Q: What does one-shot HSE06 on r²SCAN+rVV10 orbitals and geometries give for a substrate-free ZrO₂ film 8 cation layers thick, cut parallel to the (210) plane of the antipolar Pbca crystal (pristine surface, indexed using lattice parameters 10.1, 5.3 and 5.1 Å) (remark: not checked against measurements)?
A: The surface energy γ (mean of both faces) is 1.51 J m-2, the relative energy ΔE referenced to monoclinic P21/c bulk is 489.7 meV per cation and the polymorph energy of the bulk from which the slab was cut, measured from the monoclinic (P21/c) bulk is 54.5 meV per cation.

Q: What does HSE06 on r²SCAN+rVV10 geometries give for an unsupported (101) thin film of I41/amd anatase TiO₂ with a thickness of 4 metal-atom layers (both in-plane lattice parameters strained by -2%, bare faces) (remark: not checked against measurements)?
A: The surface energy γ (mean of both faces, relative to the equally strained crystal) is 0.57 J m-2 and the unsigned vacuum potential jump ΔV_vac between opposite faces is 0.01 eV.

Task: estimate the r²SCAN on r²SCAN+rVV10 geometries result for an M-phase (P21/c) Hf₀.₅Zr₀.₅O₂ (111) film with 5 layers of metal ions and vacuum on both sides (Hf and Zr ordered on alternate planes, 4 peroxide-forming O added to each side of the 49 Å² slab cell) (remark: not checked against measurements).
Answer: surface energy γ (mean of both faces, relative to the crystal and free O2 at 0 K) 2.10 J m-2, formation energy relative to monoclinic P21/c bulk and gas-phase O₂ at 0 K 642.6 meV per cation, peroxide formation energy per added O, referenced to the clean slab and O₂ (negative = exothermic) 0.528 eV and unsigned vacuum potential jump ΔV_vac between opposite faces 0.15 eV

Q: What does one-shot HSE06 on r²SCAN+rVV10 orbitals and geometries give for an isolated slab with 5 metal-atom layers built from bulk ferroelectric Pca21 HfO₂ in the (111) orientation (polarization axis c, +3% applied biaxial strain, 1 OH⁻ bound to the positively poled surface and as many H⁺ to the negatively poled one per 48 Å² cell) (remark: not checked against measurements)?
A: The surface energy γ (mean of both faces, relative to the equally strained crystal and free H2O at 0 K) is 1.11 J m-2, the energy relative to the bulk monoclinic (P21/c) phase without strain and free H2O at 0 K is 460.0 meV per cation, the ΔE_bulk of the parent crystal at the same strain vs. the strain-free m-phase (P21/c) is 130.6 meV per cation and the reaction energy relative to the bare film per pair of charges added to the surfaces, with uptake of H₂O (negative if favorable) is -1.792 eV.

Task: estimate the r²SCAN+rVV10 result for a free-standing β-Ga₂O₃ (100) slab (C2/m phase) with 6 cation layers (indexed on a 12.2 × 3.0 × 5.8 Å cell, 2×1 cell, with 1 × (O replaced by 2 Cl) on each face per 35 Å² cell) (remark: not checked against measurements).
Answer: surface energy γ (mean of both faces, relative to the crystal and free HCl and H2O at 0 K) 0.62 J m-2, energy relative to the bulk β (C2/m) phase and free HCl and H2O at 0 K 114.2 meV per cation, total-energy change per oxygen atom of the bare film replaced by 2 Cl, with uptake of HCl and release of H₂O (exothermic if negative) -0.591 eV, unsigned vacuum potential jump ΔV_vac between opposite faces 0.00 eV and change in ionization potential relative to the bare film (from the bulk VBM, averaged over both surfaces) 1.87 eV

Task: estimate the LDA on r²SCAN+rVV10 geometries result for a free-standing (100) film of 8 cation layers cut from body-centred tetragonal (P42/mnm) ZnO (pristine surface, indexed using lattice parameters 5.5, 5.5 and 3.3 Å) (remark: not checked against measurements).
Answer: surface energy γ (mean of both faces) 0.78 J m-2, ΔE vs. bulk WZ (P63mc) 181.7 meV per cation, energy of the crystal that it was cut from relative to the bulk wurtzite (P63mc) phase 73.0 meV per cation and unsigned vacuum potential jump ΔV_vac between opposite faces 0.01 eV

Q: What does rev-vdW-DF2 give for the (102) surface of Rh2Si (space group Pnma) (outer planes as cut: Si/Si/Si/Rh at depths of 0.0/0.1/0.2/0.4 Å, axes: 5.5 × 3.9 × 7.4 Å) (remark: not checked against measurements)?
A: The surface energy γ (at mid-range chemical potentials) is 2.34 J m-2, the surface energy γ (Si-poor limit) is 2.48 J m-2 and the surface energy γ (Si-rich limit) is 2.19 J m-2.

Q: What does RPBE on rescaled PBEsol geometries give for the (5 1̄ 1) free surface of NiAl (space group Pm3̄m) (unreconstructed, vicinal to Al-ended (100), second lowest-energy edge termination in PBEsol at midway chemical potentials, whose least coordinated atom is Al with 6 neighbours, stoichiometric) (remark: not checked against measurements)?
A: The surface energy γ (chemical potentials midway between the pure elements' limits) is 1.93 J m-2.

Task: estimate the rev-vdW-DF2 result for a (1 1 1)-oriented surface of ScSi (space group Cmcm) (outer planes as cut: Si/Si/Sc/Sc at depths of 0.0/1.7/1.9/2.5 Å, axes: 4.0 × 9.9 × 3.7 Å) (remark: not checked against measurements).
Answer: surface energy γ (at mid-range chemical potentials) 2.34 J m-2, surface energy γ (Si-poor limit) 2.66 J m-2 and surface energy γ (Si-rich limit) 2.02 J m-2

Task: estimate the rev-vdW-DF2 result for a (1 0 0)-oriented surface of Ni₂Si (space group Pnma) (outer planes as cut: Ni/Ni/Ni/Si at depths of 0.0/0.4/1.1/1.3 Å, axes: 5.0 × 3.7 × 7.0 Å) (remark: not checked against measurements).
Answer: surface energy γ (at mid-range chemical potentials) 2.25 J m-2, surface energy γ (Si-poor limit) 2.12 J m-2 and surface energy γ (Si-rich limit) 2.38 J m-2

Q: What does HSE06 on r²SCAN+rVV10 geometries give for an isolated slab of 6 cation layers cleaved from bulk Fm-3m fluorite CeO₂ parallel to (100) (unpassivated) (remark: not checked against measurements)?
A: The surface energy γ (mean of both faces) is 1.53 J m-2, the energy relative to the bulk cubic (fluorite, Fm-3m) phase is 469.5 meV per cation and the unsigned vacuum potential jump ΔV_vac between opposite faces is 0.00 eV.

Q: What does RPBE on rescaled PBEsol geometries give for the (3 1̄ 1) free surface of Al (space group Fm3̄m) (off-cut from (100), not reconstructed) (remark: not checked against measurements)?
A: The surface energy γ is 0.89 J m-2.

Task: estimate the RPBE on rescaled PBEsol geometries result for the (2 2 1̄) free surface of WSi₂ (C11b structure, unreconstructed, vicinal to (110), lowest-energy edge termination in PBEsol at midway chemical potentials, whose least coordinated atom is Si with 5 neighbours, with 1 more Si atom per period than the crystal and its terraces would have) (remark: not checked against measurements).
Answer: surface energy γ (chemical potentials midway between the pure elements' limits) 2.09 J m-2

Task: estimate the DFT (PBEsol) result for a (3 3 5)-oriented surface of Rh (space group Fm3̄m) (off-cut from (111), not reconstructed) (remark: not checked against measurements).
Answer: surface energy γ 2.75 J m-2

Q: What does r²SCAN+rVV10 on rescaled PBEsol geometries give for the (3 2 1̄) free surface of Mo (space group Im3̄m) (off-cut from (110), not reconstructed) (remark: not checked against measurements)?
A: The surface energy γ is 3.59 J m-2.

Q: What does DFT (PBEsol) give for a (3 3 1)-oriented surface of Ir (space group Fm3̄m) (off-cut from (111), not reconstructed) (remark: not checked against measurements)?
A: The surface energy γ is 3.16 J m-2.